Simulation summary

Crystal & Symmetry & Case & Functional & Remark & Result \\
\hline
orthorhombic ordered Sn$_{0.5}$Si$_{0.5}$O$_2$(010) & Cmmm, #65 & 6.4 Å thick film & DFT-LDA & - & conduction band minimum below the vacuum level 6.23 eV \\
orthorhombic PbBiK & Imma, #74 & - & GGA-PBEsol & - & volume 34.9 A^3/atom \\
orthorhombic ordered Hf$_{0.25}$Zr$_{0.25}$Ti$_{0.5}$O$_2$ & C222, #21 & - & PET-MAD-S 1.6 (machine-learned potential) & doubtful: the cell and its end members may not have kept one structure & ΔE$_{mix}$ vs. I$\bar{4}$m2 HfTiO$_4$ and I$\bar{4}$m2 ZrTiO$_4$ 0.675 meV atom⁻¹ \\
Al2Ge2O7 & C2/c & (001) surface, 4.6 Å film & GGA-PBEsol & - & calculated min. direct gap 3.320 eV \\
Sn2CGe & R3m & (11-20) surface, 4.0 Å film & RPBE & - & conduction band minimum below the vacuum level 3.88 eV \\
Hf3TiC2N2 & P4mm & - & GGA-PBE & - & density of states within about 0.4 eV of the Fermi energy 0.238 states/eV per atom \\
trigonal CSi$_2$ & P3m1, #156 & V$_\text{C}^{0}$ (site 2 of 2), Si-rich case, periodic cell with 24 atoms & GGA-PBE & - & defect formation energy 3.30 eV \\
rhombohedral Al$_4$Ni$_3$ & R$\bar{3}$m, #166 & - & PW91 & - & enthalpy of formation -0.23 eV per atom \\
orthorhombic Au$_2$CuSc$_3$Si$_3$ & Amm2, #38 & - & GGA-PBEsol & - & enthalpy of formation -0.81 eV per atom \\
rhombohedral SnCdTe$_2$ & R$\bar{3}$m, #166 & - & GGA-PBE & - & lattice parameter a 4.436 Å; lattice constant c 21.45 Å; theoretical density 6.626 g cm⁻³; average nearest-neighbor distance 3.099 Å; minimum interatomic distance 3.073 Å \\
Pb3Ge2Si & P3m1 & (11-20) surface, 4.5 Å film & PW91 & - & VBM depth below vacuum 4.33 eV \\
monoclinic ordered Ge$_{0.5}$Si$_{0.5}$O$_2$(001) & P2/c, #13 & 9.3 Å thick film & r²SCAN & - & average nearest-neighbor distance 1.711 Å; extent of the slab's atomic coordinates along the surface normal 8.846 Å; minimum interatomic distance 1.617 Å \\